{"compound": "a-Si3N4 with 4.3 NH2/nm² and 4.3 NH/nm²", "system": "reaction N-H* + SiMe2(nBu)(NMe2) → N-SiMe2(nBu)* + HNMe2 (SiMe2(nBu)(NMe2) = butyl(dimethylamino)dimethylsilane), 10 Pa gas pressure, 2.33 nm² cell", "method": "transition-state theory on optB88-vdW//r2SCAN+rVV10", "remark": "r2SCAN+rVV10 missed its lab check on sticking probabilities; its edge-sharing tetrahedra may be unusually reactive; one patch of a glass that a learned potential made; the slab has a lower form", "Arrhenius activation energy of the reaction from the adsorbed state (250 °C) [eV]": 1.34, "log10 of the rate constant of the reaction from the adsorbed state in s⁻¹ (250 °C)": -1.6, "log10 of the reverse rate constant in s⁻¹ (250 °C)": -3.3, "log10 of the reaction probability per collision (250 °C)": -11.8}
{"compound": "bare Cu(111)", "system": "reaction RuO4 → RuO3* + O* at a full inhibitor layer of butanoic acid (bound by nPrCOOH → C4H7O2* + ½ H2; 6.1 per nm²), less one molecule per cell,, 1.48 nm² cell, gas at 10 Pa", "method": "transition-state theory on optB88-vdW//r2SCAN+rVV10", "remark": "not checked against measurements; from a constrained structure, not a true saddle; the adsorbed precursor is ionized, so this holds only at about one per cell; the inhibitors move aside, over an unknown barrier; the rate leaves out the wait in a deeper state, so may be far too fast; the top may be a constrained point on the way into the layer; with estimated vibrations", "Arrhenius activation energy of the reaction from the adsorbed state (250 °C) [eV]": 0.29, "log10 of the rate constant of the reaction from the adsorbed state in s⁻¹ (250 °C)": 9.2}
{"compound": "amorphous SiO2 surface with an OH density of 4.1 nm⁻²", "system": "reaction O-H* + MoCl5 → O-MoCl4* + HCl at a full inhibitor layer of tris(dimethylamino)(methyl)silane (bound by SiMe(NMe2)3 + H* → SiC5H15N2* + C2H7N; 1.4 per nm²), less one molecule per cell,, 10 Pa gas pressure, 1.45 nm² cell", "method": "transition-state theory on optB88-vdW//r2SCAN+rVV10", "remark": "not checked against measurements; one patch of a glass that a learned potential made; the slab has a lower form; with estimated vibrations", "Arrhenius activation energy of the reaction from the adsorbed state (400 °C) [eV]": 0.74, "log10 of the rate constant of the reaction from the adsorbed state in s⁻¹ (400 °C)": 7.7, "log10 of the reverse rate constant in s⁻¹ (400 °C)": 9.1, "Arrhenius activation energy of desorption of the gaseous product (400 °C) [eV]": 0.29, "log10 of the rate constant of desorption of the gaseous product in s⁻¹ (400 °C)": 12.1, "log10 of the reaction probability per collision (400 °C)": -0.3}
{"compound": "clean W(110) surface", "system": "reaction [C2H6N]* + HfCl4 → Cl* + [C2H6N]HfCl3 at a full inhibitor layer of bis(dimethylamino)dimethylsilane (bound by SiMe2(NMe2)2 → SiC4H12N* + C2H6N*; 1.3 per nm²), 10 Pa gas pressure, 1.48 nm² cell", "method": "transition-state theory on rev-vdW-DF2//r2SCAN+rVV10", "remark": "not checked against measurements; with estimated vibrations", "Arrhenius activation energy of the reaction from the adsorbed state (250 °C) [eV]": 0.69, "log10 of the rate constant of the reaction from the adsorbed state in s⁻¹ (250 °C)": 5.2, "log10 of the reverse rate constant in s⁻¹ (250 °C)": 6.0, "log10 of the reaction probability per collision (250 °C)": -8.9}
{"compound": "amorphous HfO2 surface with an OH density of 6.7 nm⁻²", "system": "reaction O-H* + HfCl4 → O-HfCl3* + HCl at a full inhibitor layer of butanethiol (bound by BuSH + OH* → C4H9S* + H2O; 3.3 per nm²), 10 Pa gas pressure, 1.19 nm² cell", "method": "transition-state theory on optB88-vdW//r2SCAN+rVV10", "remark": "not checked against measurements; from a constrained structure, not a true saddle; one patch of a glass that a learned potential made; with estimated vibrations", "Arrhenius activation energy of the reaction from the adsorbed state (250 °C) [eV]": 0.72, "log10 of the rate constant of the reaction from the adsorbed state in s⁻¹ (250 °C)": 6.2, "log10 of the reaction probability per collision (250 °C)": 0.0}
{"compound": "clean TiN (100) facet", "system": "reaction [C6H6N]* + Ru(PhEt)(Et-chd) → [C6H6N]Ru(PhEt)* + Et-chd (Ru(PhEt)(Et-chd) = (1-ethyl-1,4-cyclohexadiene)(ethylbenzene)ruthenium) at a full inhibitor layer of aniline (bound by aniline → C6H6N* + ½ H2; 4.5 per nm²), less one molecule per cell,, 10 Pa gas pressure, 1.78 nm² cell", "method": "transition-state theory on r2SCAN+rVV10", "remark": "not checked against measurements; from a constrained structure, not a true saddle; its electronic state is in doubt; with estimated vibrations", "Arrhenius activation energy of the reaction from the adsorbed state (250 °C) [eV]": 2.30, "log10 of the prefactor of the reaction from the adsorbed state in s⁻¹ (250 °C)": 13.9, "log10 of the rate constant of the reaction from the adsorbed state in s⁻¹ (250 °C)": -8.3}
{"compound": "clean Ru(0001) surface", "system": "reaction HfCp2Cl2 → Hf(C5H5)2Cl* + Cl* (HfCp2Cl2 = dichlorobis(cyclopentadienyl)hafnium) at a full inhibitor layer of bis(dimethylamino)dimethylsilane (bound by SiMe2(NMe2)2 → SiC6H17N2* + ½ H2; 1.9 per nm²), less one molecule per cell,, 10 Pa gas pressure, 1.57 nm² cell", "method": "transition-state theory on r2SCAN+rVV10", "remark": "not checked against measurements; from a constrained structure, not a true saddle; with estimated vibrations", "Arrhenius activation energy of the reaction from the adsorbed state (250 °C) [eV]": 0.51, "log10 of the prefactor of the reaction from the adsorbed state in s⁻¹ (250 °C)": 13.1, "log10 of the rate constant of the reaction from the adsorbed state in s⁻¹ (250 °C)": 8.2, "log10 of the reverse rate constant in s⁻¹ (250 °C)": 8.1, "log10 of the forward rate per site in s⁻¹, ignoring the reverse reaction (250 °C)": 4.1}
{"compound": "amorphous Al2O3 surface with an OH density of 7.2 nm⁻²", "system": "reaction O-H* + AlMe2(OiPr) → O-AlMe2* + iPrOH (AlMe2(OiPr) = isopropoxodimethylaluminium) at a full inhibitor layer of acetic acid (bound by AcOH + OH* → C2H3O2* + H2O; 5.4 per nm²), 10 Pa gas pressure, 1.11 nm² cell", "method": "transition-state theory on ωB97M-V//r2SCAN+rVV10", "remark": "not checked against measurements; one patch of a glass that a learned potential made; the reference layer relaxed to a lower form; the slab has a lower form; with estimated vibrations", "Arrhenius activation energy of the reaction from the adsorbed state (250 °C) [eV]": 2.22, "log10 of the rate constant of the reaction from the adsorbed state in s⁻¹ (250 °C)": -8.3, "log10 of the reverse rate constant in s⁻¹ (250 °C)": 6.6, "log10 of the reaction probability per collision (250 °C)": -17.0}
{"compound": "clean Mo(110) surface", "system": "reaction SiMe(NMe2)3 → SiMe(NMe2)2* + NMe2* (SiMe(NMe2)3 = tris(dimethylamino)(methyl)silane), 10 Pa gas pressure, 1.12 nm² cell", "method": "transition-state theory on optB88-vdW//r2SCAN+rVV10", "remark": "r2SCAN+rVV10 missed its lab check on sticking probabilities; the saddle may be that of another motion", "Arrhenius activation energy of the reaction from the adsorbed state (250 °C) [eV]": 0.03, "log10 of the rate constant of the reaction from the adsorbed state in s⁻¹ (250 °C)": 12.5, "log10 of the reverse rate constant in s⁻¹ (250 °C)": -4.6, "log10 of the reaction probability per collision (250 °C)": 0.0}
{"compound": "Mo native oxide, modeled as a-MoO3 with 4.1 OH/nm²", "system": "reaction [C4H9S]* + MoCl5 → Cl* + [C4H9S]MoCl4 at a full inhibitor layer of butanethiol (bound by BuSH + OH* → C4H9S* + H2O; 4.1 per nm²), 10 Pa gas pressure, 1.46 nm² cell", "method": "transition-state theory on HSE06-D3(BJ)//r2SCAN+rVV10", "remark": "not checked against measurements; a lower path may exist; from a constrained structure, not a true saddle; one patch of a glass that a learned potential made; with estimated vibrations", "Arrhenius activation energy of the reaction from the adsorbed state (400 °C) [eV]": 1.78, "log10 of the rate constant of the reaction from the adsorbed state in s⁻¹ (400 °C)": -0.9, "log10 of the reaction probability per collision (400 °C)": -11.8}
{"compound": "Si(100)-(2×1), with one NH2 and one H on each dimer, and every NH2 on the same side of the row", "system": "reaction NH2* + BuSH → SBu* + NH3 (BuSH = butanethiol), 1.18 nm² cell, gas at 10 Pa", "method": "transition-state theory on ωB97M-V//r2SCAN+rVV10", "remark": "r2SCAN+rVV10 missed its lab check on sticking probabilities", "Arrhenius activation energy of the reaction from the adsorbed state (250 °C) [eV]": 0.66, "log10 of the rate constant of the reaction from the adsorbed state in s⁻¹ (250 °C)": 3.8, "log10 of the reverse rate constant in s⁻¹ (250 °C)": 3.3, "log10 of the reaction probability per collision (250 °C)": -8.2}
{"compound": "amorphous TiO2 surface with an OH density of 4.1 nm⁻²", "system": "reaction O-H* + Ru(tmm)(CO)3 → O-Ru(CO)3(tmm·H)* (Ru(tmm)(CO)3 = tricarbonyl(trimethylenemethane)ruthenium) at a full inhibitor layer of 3-hexyne (bound by hexyne + H* → C6H11*; 2.7 per nm²), 10 Pa gas pressure, 1.46 nm² cell", "method": "transition-state theory on optB88-vdW//r2SCAN+rVV10", "remark": "not checked against measurements; one patch of a glass that a learned potential made; with estimated vibrations", "Arrhenius activation energy of the reaction from the adsorbed state (250 °C) [eV]": 1.94, "log10 of the rate constant of the reaction from the adsorbed state in s⁻¹ (250 °C)": -5.9, "log10 of the reverse rate constant in s⁻¹ (250 °C)": 3.7, "log10 of the forward rate per site in s⁻¹, ignoring the reverse reaction (250 °C)": -14.1}
{"compound": "AlN(0001) with 3/4 ML NH2 and 1/4 ML NH3 on the top-layer Al atoms", "system": "reaction N-H* + MoCl5 → N-MoCl4* + HCl, 10 Pa gas pressure, 1.00 nm² cell", "method": "transition-state theory on r2SCAN+rVV10", "remark": "this method missed its lab check on sticking probabilities; a lower path may exist; a proton moves first, over the path's highest saddle; includes a surface proton's move; other bonds change too; the polar slab has an unscreened field", "Arrhenius activation energy of the reaction from the adsorbed state (250 °C) [eV]": 0.56, "log10 of the prefactor of the reaction from the adsorbed state in s⁻¹ (250 °C)": 13.6, "log10 of the rate constant of the reaction from the adsorbed state in s⁻¹ (250 °C)": 8.2}